Computed values

[LAK with a full core hole on r2SCAN geometries] amorphous In-Zn-O with In:Zn = 5:1, O atom (neighbours In at 2.14 Å (which has 6 O), In at 2.14 Å (5 O), Zn at 2.15 Å (5 O), In at 2.25 Å (6 O)), defect-free, quenched sample 6, 1 eV broadening, energy scale calibrated to ZnO's measured peak (remark: such values missed their lab check; a learned potential made the glass): O K-edge onset energy (σ = 0.25 Mb) = 531.43 eV, center of mass of the O K-edge XAS spectrum between 528 and 548 eV = 538.29 eV, energy position of peak 1 of 3 in the O K-edge X-ray absorption near-edge structure = 533.1 eV, E_peak (O K-edge XAS, 2nd of 3 peaks) = 539.2 eV, O K-edge absorption peak energy (3rd of 3 peaks) = 546.4 eV
[r2SCAN with half a core hole] amorphous In-Ga-Zn oxide (In:Ga:Zn = 1:4:1), O atom (of a hydroxyl; neighbours Zn at 2.01 Å (which has 4 O), In at 2.27 Å (5 O), In at 2.62 Å (7 O); H at 0.970 Å; 0.97 Å from the defect) at interstitial H (charge +1; as a hydroxyl; nearest metals Zn at 2.4 Å, In at 2.7 Å, In at 2.8 Å, Zn at 2.9 Å and Ga at 3.2 Å), 1 eV broadening, energy scale calibrated to ZnO's measured peak (remark: such values missed their lab check; a learned potential made the glass): O K-edge onset energy (σ = 0.25 Mb) = 533.57 eV, center of mass of the O K-edge XAS spectrum between 528 and 548 eV = 539.63 eV, energy position of peak 1 of 2 in the O K-edge X-ray absorption near-edge structure = 536.3 eV, E_peak (O K-edge XAS, 2nd of 2 peaks) = 538.7 eV
[r2SCAN with half a core hole] amorphous InGaZnO4 of low density (5.53 g/cm³), O atom (neighbours In at 2.08 Å (which has 6 O), In at 2.12 Å (5 O), In at 2.22 Å (6 O)), defect-free, quenched sample 5, 1 eV broadening, energy scale calibrated to ZnO's measured peak (remark: such values missed their lab check; a learned potential made the glass): O K-edge onset energy (σ = 0.25 Mb) = 531.02 eV, center of mass of the O K-edge XAS spectrum between 528 and 548 eV = 538.35 eV, energy position of peak 1 of 3 in the O K-edge X-ray absorption near-edge structure = 532.9 eV, E_peak (O K-edge XAS, 2nd of 3 peaks) = 540.6 eV, O K-edge absorption peak energy (3rd of 3 peaks) = 544.2 eV
[r2SCAN with a full core hole] amorphous In-Zn-O with In:Zn = 1:2, O atom (neighbours Zn at 1.93 Å (which has 4 O), Zn at 1.97 Å (4 O), Zn at 1.97 Å (4 O), In at 2.20 Å (5 O); 2.74 Å from the defect) at an O vacancy (charge 0; the missing O was bonded to 2 In and 2 Zn; nearest metals Zn at 1.7 Å, In at 2.1 Å, In at 2.1 Å, Zn at 2.7 Å and Zn at 3.3 Å), 1 eV broadening, energy scale calibrated to ZnO's measured peak (remark: such values missed their lab check; a learned potential made the glass; it may ionize in a larger cell): O K-edge onset energy (σ = 0.25 Mb) = 531.64 eV, center of mass of the O K-edge XAS spectrum between 528 and 548 eV = 538.68 eV, energy position of peak 1 of 4 in the O K-edge X-ray absorption near-edge structure = 536.0 eV, E_peak (O K-edge XAS, 2nd of 4 peaks) = 537.4 eV, O K-edge absorption peak energy (3rd of 4 peaks) = 544.2 eV, location of the 4th of 4 maxima in the O K-edge absorption cross-section = 546.8 eV
[LAK with a full core hole on r2SCAN geometries] amorphous In-Ga-Zn-O (In:Ga:Zn = 3:1:1), O atom (neighbours Zn at 2.05 Å (which has 4 O), Zn at 2.08 Å (4 O), In at 2.10 Å (5 O), In at 2.16 Å (4 O); 2.46 Å from the defect) at an O vacancy (charge +2; the missing O was bonded to 3 In and 1 Zn; nearest metals In at 2.5 Å, In at 2.6 Å, Zn at 2.7 Å, In at 2.9 Å and In at 3.4 Å), 1 eV broadening, energy scale calibrated to ZnO's measured peak (remark: such values missed their lab check; a learned potential made the glass): O K-edge onset energy (σ = 0.25 Mb) = 531.66 eV, center of mass of the O K-edge XAS spectrum between 528 and 548 eV = 538.43 eV, energy position of peak 1 of 3 in the O K-edge X-ray absorption near-edge structure = 533.5 eV, E_peak (O K-edge XAS, 2nd of 3 peaks) = 538.3 eV, O K-edge absorption peak energy (3rd of 3 peaks) = 545.8 eV
[LAK with a full core hole on r2SCAN geometries] amorphous Ga-Zn-O with Ga:Zn = 1:2, O atom (of a hydroxyl; neighbours Ga at 1.87 Å (which has 4 O), Zn at 2.08 Å (4 O), Zn at 2.20 Å (4 O); H at 0.974 Å; 0.97 Å from the defect) at interstitial H (charge +1; as a hydroxyl; nearest metals Zn at 2.5 Å, Ga at 2.5 Å, Zn at 2.6 Å, Zn at 2.9 Å and Zn at 3.1 Å), 1 eV broadening, energy scale calibrated to ZnO's measured peak (remark: such values missed their lab check; a learned potential made the glass): O K-edge onset energy (σ = 0.25 Mb) = 533.88 eV, center of mass of the O K-edge XAS spectrum between 528 and 548 eV = 539.33 eV, energy position of peak 1 of 2 in the O K-edge X-ray absorption near-edge structure = 536.7 eV, E_peak (O K-edge XAS, 2nd of 2 peaks) = 539.3 eV
[r2SCAN with a full core hole] amorphous In-Ga-Zn-O (In:Ga:Zn = 2:1:3), O atom (neighbours Ga at 1.84 Å (which has 4 O), Zn at 2.00 Å (5 O), Zn at 2.05 Å (4 O), Ga at 2.14 Å (5 O)), defect-free, quenched sample 7, 1 eV broadening, energy scale calibrated to ZnO's measured peak (remark: such values missed their lab check; a learned potential made the glass): O K-edge onset energy (σ = 0.25 Mb) = 531.83 eV, center of mass of the O K-edge XAS spectrum between 528 and 548 eV = 538.79 eV, energy position of peak 1 of 2 in the O K-edge X-ray absorption near-edge structure = 533.4 eV, E_peak (O K-edge XAS, 2nd of 2 peaks) = 538.4 eV
[LAK with a full core hole on r2SCAN geometries] amorphous Ga-Zn-O with Ga:Zn = 1:1, O atom (neighbours Ga at 1.84 Å (which has 4 O), Ga at 1.89 Å (4 O), Zn at 2.03 Å (4 O)), defect-free, quenched sample 8, 1 eV broadening, energy scale calibrated to ZnO's measured peak (remark: such values missed their lab check; a learned potential made the glass): O K-edge onset energy (σ = 0.25 Mb) = 532.50 eV, center of mass of the O K-edge XAS spectrum between 528 and 548 eV = 538.53 eV, energy position of peak 1 of 3 in the O K-edge X-ray absorption near-edge structure = 534.5 eV, E_peak (O K-edge XAS, 2nd of 3 peaks) = 537.4 eV, O K-edge absorption peak energy (3rd of 3 peaks) = 542.4 eV
[LAK with a full core hole on r2SCAN geometries] amorphous In-Ga-Zn-O (In:Ga:Zn = 3:2:1), O atom (neighbours In at 2.08 Å (which has 5 O), In at 2.12 Å (6 O), In at 2.15 Å (6 O), In at 2.18 Å (6 O)), defect-free, quenched sample 8, 1 eV broadening, energy scale calibrated to ZnO's measured peak (remark: such values missed their lab check; a learned potential made the glass): O K-edge onset energy (σ = 0.25 Mb) = 531.96 eV, center of mass of the O K-edge XAS spectrum between 528 and 548 eV = 538.69 eV, energy position of peak 1 of 4 in the O K-edge X-ray absorption near-edge structure = 533.8 eV, E_peak (O K-edge XAS, 2nd of 4 peaks) = 536.3 eV, O K-edge absorption peak energy (3rd of 4 peaks) = 537.5 eV, location of the 4th of 4 maxima in the O K-edge absorption cross-section = 542.2 eV
[LAK with a full core hole on r2SCAN geometries] amorphous In-Zn oxide (In:Zn = 2:1), O atom (neighbours Zn at 1.88 Å (which has 4 O), In at 2.09 Å (5 O), In at 2.13 Å (6 O); 3.49 Å from the defect) at an O vacancy (charge +2; the missing O was bonded to 3 In; nearest metals In at 2.1 Å, In at 2.5 Å, In at 2.8 Å, Zn at 3.0 Å and Zn at 3.3 Å), 1 eV broadening, energy scale calibrated to ZnO's measured peak (remark: such values missed their lab check; a learned potential made the glass; includes a lasting rearrangement of the glass): O K-edge onset energy (σ = 0.25 Mb) = 531.19 eV, center of mass of the O K-edge XAS spectrum between 528 and 548 eV = 538.26 eV, energy position of peak 1 of 4 in the O K-edge X-ray absorption near-edge structure = 533.2 eV, E_peak (O K-edge XAS, 2nd of 4 peaks) = 536.4 eV, O K-edge absorption peak energy (3rd of 4 peaks) = 540.9 eV, location of the 4th of 4 maxima in the O K-edge absorption cross-section = 545.5 eV
[r2SCAN with half a core hole] amorphous In-Ga-Zn-O (In:Ga:Zn = 5:1:6), O atom (neighbours Zn at 1.94 Å (which has 3 O), Zn at 1.97 Å (4 O), Zn at 1.99 Å (3 O), Zn at 2.03 Å (4 O); 2.61 Å from the defect) at an O vacancy (charge 0; the missing O was bonded to 2 In and 2 Zn; nearest metals In at 1.7 Å, Zn at 1.7 Å, In at 2.4 Å, Zn at 2.7 Å and Zn at 3.1 Å), 1 eV broadening, energy scale calibrated to ZnO's measured peak (remark: such values missed their lab check; a learned potential made the glass): O K-edge onset energy (σ = 0.25 Mb) = 531.68 eV, center of mass of the O K-edge XAS spectrum between 528 and 548 eV = 538.56 eV, energy position of peak 1 of 2 in the O K-edge X-ray absorption near-edge structure = 535.3 eV, E_peak (O K-edge XAS, 2nd of 2 peaks) = 538.3 eV
[r2SCAN with half a core hole] In2O3 in the amorphous phase, O atom (neighbours In at 2.13 Å (which has 5 O), In at 2.14 Å (6 O), In at 2.26 Å (5 O)), defect-free, quenched sample 5, 1 eV broadening, energy scale calibrated to ZnO's measured peak (remark: such values missed their lab check; a learned potential made the glass): O K-edge onset energy (σ = 0.25 Mb) = 530.69 eV, center of mass of the O K-edge XAS spectrum between 528 and 548 eV = 538.25 eV, energy position of peak 1 of 4 in the O K-edge X-ray absorption near-edge structure = 533.1 eV, E_peak (O K-edge XAS, 2nd of 4 peaks) = 538.3 eV, O K-edge absorption peak energy (3rd of 4 peaks) = 540.2 eV, location of the 4th of 4 maxima in the O K-edge absorption cross-section = 545.3 eV
[r2SCAN with half a core hole] amorphous Ga-Zn oxide (Ga:Zn = 1:5), O atom (neighbours Ga at 1.92 Å (which has 5 O), Zn at 1.95 Å (4 O), Zn at 2.02 Å (4 O), Zn at 2.15 Å (5 O)), defect-free, quenched sample 1, 1 eV broadening, energy scale calibrated to ZnO's measured peak (remark: such values missed their lab check; a learned potential made the glass): O K-edge onset energy (σ = 0.25 Mb) = 532.26 eV, center of mass of the O K-edge XAS spectrum between 528 and 548 eV = 538.73 eV, energy position of peak 1 of 2 in the O K-edge X-ray absorption near-edge structure = 535.6 eV, E_peak (O K-edge XAS, 2nd of 2 peaks) = 540.9 eV
[r2SCAN with a full core hole] amorphous In-Ga-O with In:Ga = 3:1, O atom (neighbours Ga at 1.82 Å (which has 4 O), Ga at 1.84 Å (5 O), In at 2.14 Å (6 O)), defect-free, quenched sample 7, 1 eV broadening, energy scale calibrated to ZnO's measured peak (remark: such values missed their lab check; a learned potential made the glass): O K-edge onset energy (σ = 0.25 Mb) = 532.49 eV, center of mass of the O K-edge XAS spectrum between 528 and 548 eV = 538.89 eV, energy position of peak 1 of 2 in the O K-edge X-ray absorption near-edge structure = 535.4 eV, E_peak (O K-edge XAS, 2nd of 2 peaks) = 539.9 eV
[LAK with a full core hole on r2SCAN geometries] amorphous In-Ga-O with In:Ga = 1:5, O atom (neighbours Ga at 1.86 Å (which has 4 O), Ga at 1.93 Å (4 O), Ga at 1.94 Å (4 O); 2.1 Å from the defect) at an O vacancy (charge +2; the missing O was bonded to 3 Ga; nearest metals Ga at 2.0 Å, Ga at 2.2 Å, Ga at 2.3 Å, Ga at 3.2 Å and Ga at 3.9 Å), 1 eV broadening, energy scale calibrated to ZnO's measured peak (remark: such values missed their lab check; a learned potential made the glass): O K-edge onset energy (σ = 0.25 Mb) = 532.64 eV, center of mass of the O K-edge XAS spectrum between 528 and 548 eV = 538.61 eV, energy position of peak 1 of 3 in the O K-edge X-ray absorption near-edge structure = 534.2 eV, E_peak (O K-edge XAS, 2nd of 3 peaks) = 536.7 eV, O K-edge absorption peak energy (3rd of 3 peaks) = 545.9 eV
[r2SCAN with half a core hole] amorphous In-Ga-O with In:Ga = 2:1, O atom (neighbours Ga at 1.85 Å (which has 4 O), Ga at 1.86 Å (4 O), In at 2.21 Å (4 O)), defect-free, quenched sample 1, 1 eV broadening, energy scale calibrated to ZnO's measured peak (remark: such values missed their lab check; a learned potential made the glass): O K-edge onset energy (σ = 0.25 Mb) = 532.53 eV, center of mass of the O K-edge XAS spectrum between 528 and 548 eV = 538.90 eV, energy position of peak 1 of 3 in the O K-edge X-ray absorption near-edge structure = 535.2 eV, E_peak (O K-edge XAS, 2nd of 3 peaks) = 537.4 eV, O K-edge absorption peak energy (3rd of 3 peaks) = 544.5 eV